Computed values

| crystal | symmetry | case | theory | remark | mean inverse phonon lifetime at 1.5 THz from the defect mass difference alone [ns⁻¹] |
|---|---|---|---|---|---|
| rhombohedral indium gallium zinc oxide | No. 160 | W_Ga, ordered model, q = +3, n_def = 1×10²⁰ cm⁻³, without phonon-carrier scattering | HSE06 (partly with r²SCAN force constants) + T-matrix and Boltzmann transport | the same calculation in r2SCAN missed its lab check on dopants that give free carriers; the real, disordered material conducts heat much less well | 1.9 |